We ran r2SCAN on r2SCAN+rVV10 geometries on the reaction Si-Si + NH3 → Si-NH2 + H-Si of one molecule with one Si-Si bond in amorphous Si52N56H16 (a model of Si-rich SiN:H at 13 at.% H concentration) (selected Si–Si bond, r = 2.43 Å, low TS energy, attacked Si bound to 3 N and 1 Si, leaving Si bound to 1 H, 2 N and 1 Si at 106°, 110° and 117° to the bond) (remark: barely checked against measurements; the glass is a bond-switching model; other bonds change too; probably about 0.2 eV too low, to judge by coupled cluster on molecules; the highest of 2 saddles; leaves out any barrier to the bond's final parting; a higher saddle may lie on the way) and found that its saddle-point energy (isolated molecule + pristine glass taken as zero) is 1.44 eV and its transition-state energy above the molecule's lowest state beside the bond is 1.54 eV. When the reaction Ge-Se + NH3 → Ge-NH2 + H-Se of one molecule with one Ge-Se bond in non-crystalline GeSe (one selected typical bond of 2.4 Å, first shell of 2 Se and 2 Ge around the attacked Ge and 2 Ge around the departing Se, whose bond angle is 96°) is calculated with r2SCAN on r2SCAN+rVV10 geometries (remark: barely checked against measurements; a learned potential made the glass; probably about 0.2 eV too low, to judge by coupled cluster on molecules; the highest of 2 saddles; the attacked bond doesn't fully break), the saddle-point energy (isolated molecule + pristine glass taken as zero) is 1.97 eV.